BaMgH<sub>2</sub>F<sub>2</sub> (Cmc2<sub>1</sub>) was studied in r2SCAN+rVV10, where its lowest optical vibration at Γ equals 46 cm⁻¹, its highest vibration at Γ, with the longitudinal shift equals 1319 cm⁻¹ and its mean frequency of the polar vibrations equals 82 cm⁻¹.
Within r2SCAN+rVV10, RbSc(SO<sub>4</sub>)<sub>2</sub> (C2/m) is found to have a lowest optical vibration at Γ of 59 cm⁻¹ and a highest vibration at Γ, with the longitudinal shift of 1289 cm⁻¹.